At the HSE06 on r²SCAN geometries level, an O atom (bonded to 2 In and 2 Zn at 1.99 to 2.40 Å) in low-density a-InGaZnO4 model with ρ = 4.75 g·cm⁻³ (no defects, quench #5) (remark: such values missed their lab check; a learned potential made the glass) shows an oxygen-17 quadrupolar coupling C_Q of 2.98 MHz.